Au (Fm-3m), Ga on Au's site next to a vacancy of Au, in the lowest form on its migration path by r²SCAN (remark: a rival form or path lies close; the same calculation in PBEsol missed its lab check) => relaxation volume -9.3 Å³
HfO2 (Pca21), Sc on Hf's site next to Sr on Hf's site, in its lowest form at each charge by HSE (remark: the pair may not be bound; not checked against measurements) => relaxation volume (charge -3, Fermi level at the valence band top) 16.6 Å³, relaxation volume (charge -3, Fermi level at the conduction band bottom) 12.4 Å³, slope of the formation energy with tensile biaxial strain in the (001) plane (charge -3, Fermi level at the valence band top) -292 meV/%, slope of the formation energy with tensile strain under uniaxial stress along [100] (charge -3, Fermi level at the valence band top) -24 meV/%
α-aluminium oxide (R-3c), Pb_Al center, ground-state configuration in each charge state by HSE (remark: not checked against measurements) => relaxation volume (charge +1, Fermi level at the valence band top) 12.6 Å³, relaxation volume (charge +1, Fermi level at the conduction band bottom) 20.8 Å³, slope of the formation energy with tensile biaxial strain in the (001) plane (charge +1, Fermi level at the valence band top) -272 meV/%, slope of the formation energy with tensile strain under uniaxial stress along [100] (charge +1, Fermi level at the valence band top) -95 meV/%
rhombohedral perovskite lanthanum aluminum oxide, Pd_i center, at the energy minimum of the migration path by GGA-PBEsol (remark: rough, as the host's stress is far from linear; depends on the cell's size; not checked against measurements) => relaxation volume (charge +2, Fermi level at the valence band top) 21.2 Å³, relaxation volume (charge +2, Fermi level at the conduction band bottom) 18.8 Å³
w-aluminium nitride, nearest-neighbor Ge_Al–Li_Al pair, ground-state configuration in each charge state by DD-r²SCAN (remark: not checked against measurements) => relaxation volume (charge 0) 3.5 Å³, slope of the formation energy with tensile biaxial strain in the (001) plane (charge 0) -108 meV/%, slope of the formation energy with tensile strain under uniaxial stress along [100] (charge 0, minimum over orientations) -40 meV/%, slope of the formation energy with tensile strain under uniaxial stress along [100] (charge 0, maximum over orientations) -38 meV/%
wurtzite GaN (P63mc), Nb on Ga's site, in its lowest form at each charge by DD-r²SCAN (remark: not checked against measurements) => relaxation volume (charge +1, Fermi level at the valence band top) 6.1 Å³, relaxation volume (charge +1, Fermi level at the conduction band bottom) 12.1 Å³, slope of the formation energy with tensile biaxial strain in the (001) plane (charge +1, Fermi level at the valence band top) -194 meV/%, slope of the formation energy with tensile strain under uniaxial stress along [100] (charge +1, Fermi level at the valence band top, minimum over orientations) -74 meV/%, slope of the formation energy with tensile strain under uniaxial stress along [100] (charge +1, Fermi level at the valence band top, maximum over orientations) -49 meV/%
C-type scandium(III) oxide, nearest-neighbor Fe_Sc–V_Sc pair, at the energy minimum of the migration path by GGA-PBEsol (remark: a rival form or path lies close; not checked against measurements) => relaxation volume (charge -3, Fermi level at the valence band top) 6.1 Å³, relaxation volume (charge -3, Fermi level at the conduction band bottom) 3.2 Å³
4H-carborundum, nearest-neighbor Ga_Si–C_i pair, ground-state configuration in each charge state by r²SCAN (remark: not checked against measurements) => relaxation volume (charge -1, Fermi level at the valence band top) 15.2 Å³, relaxation volume (charge -1, Fermi level at the conduction band bottom) 14.8 Å³, slope of the formation energy with tensile biaxial strain in the (001) plane (charge -1, Fermi level at the valence band top) -394 meV/%, slope of the formation energy with tensile strain under uniaxial stress along [100] (charge -1, Fermi level at the valence band top, minimum over orientations) -262 meV/%, slope of the formation energy with tensile strain under uniaxial stress along [100] (charge -1, Fermi level at the valence band top, maximum over orientations) -105 meV/%
HfZrO4 (Pc), La on Hf's site next to Mg on Hf's site, an ordered alloy, in its lowest form at each charge by DD-r²SCAN (remark: the pair may not be bound; not checked against measurements) => relaxation volume (charge -3, Fermi level at the valence band top) 16.4 Å³, relaxation volume (charge -3, Fermi level at the conduction band bottom) 9.9 Å³, slope of the formation energy with tensile biaxial strain in the (001) plane (charge -3, Fermi level at the valence band top) -278 meV/%, slope of the formation energy with tensile strain under uniaxial stress along [100] (charge -3, Fermi level at the valence band top) -2 meV/%
alpha-quartz silicon dioxide (P3221), nearest-neighbor Ge_Si–Li_i pair, ground-state configuration in each charge state by DD-r²SCAN (remark: not checked against measurements) => relaxation volume (charge +1, Fermi level at the valence band top) 6.5 Å³, relaxation volume (charge +1, Fermi level at the conduction band bottom) 27.2 Å³, slope of the formation energy with tensile biaxial strain in the (001) plane (charge +1, Fermi level at the valence band top) -33 meV/%, slope of the formation energy with tensile strain under uniaxial stress along [100] (charge +1, Fermi level at the valence band top, minimum over orientations) -23 meV/%, slope of the formation energy with tensile strain under uniaxial stress along [100] (charge +1, Fermi level at the valence band top, maximum over orientations) -2 meV/%
ZrSiO4 (I41/amd), La on Zr's site next to a vacancy of O, in its lowest form at each charge by r²SCAN (remark: not checked against measurements) => relaxation volume (charge +1, Fermi level at the valence band top) 13.4 Å³, relaxation volume (charge +1, Fermi level at the conduction band bottom) 17.8 Å³, slope of the formation energy with tensile biaxial strain in the (001) plane (charge +1, Fermi level at the valence band top) -172 meV/%, slope of the formation energy with tensile strain under uniaxial stress along [100] (charge +1, Fermi level at the valence band top, minimum over orientations) -93 meV/%, slope of the formation energy with tensile strain under uniaxial stress along [100] (charge +1, Fermi level at the valence band top, maximum over orientations) -71 meV/%
tetragonal rutile stannic oxide, nearest-neighbor Nb_Sn–Zn_Sn pair, ground-state configuration in each charge state by DD-r²SCAN (remark: not checked against measurements) => relaxation volume (charge +1, Fermi level at the valence band top) 1.3 Å³, relaxation volume (charge +1, Fermi level at the conduction band bottom) 9.9 Å³